First-principles data

the molecular N2 interstitial defect in amorphous InGaO (In/Ga = 2/1) (averaged over sites bordering voids) was studied in HSE06 + transition-state theory with r²SCAN prefactors (remark: a learned potential made the glass; not checked against measurements; a lower hop is often missed; one hop doesn't show how mobile it is), where its log10 of the hop frequency (s⁻¹) of N2 over its lowest migration barrier at 100 °C, q = 0 equals -17.0, its log10 of the hop frequency (s⁻¹) of N2 over its lowest migration barrier at 250 °C, q = 0 equals -8.5 and its log10 of the hop frequency (s⁻¹) of N2 over its lowest migration barrier at 400 °C, q = 0 equals -3.9. interstitial oxygen in amorphous indium gallium zinc oxide (In:Ga:Zn = 1:3:2) (avg. over sites) was studied in DD-PBE0 + transition-state theory with r²SCAN prefactors (remark: a learned potential made the glass; not checked against measurements; it may sooner change its charge at some sites; a lower hop is often missed), where its log10 of the excess O²⁻ hopping rate in s⁻¹ over the lowest barrier, charge state -2, at 100 °C equals 0.0, its log10 of the excess O²⁻ hopping rate in s⁻¹ over the lowest barrier, charge state -2, at 250 °C equals 3.7 and its log10 of the excess O²⁻ hopping rate in s⁻¹ over the lowest barrier, charge state -2, at 400 °C equals 5.8.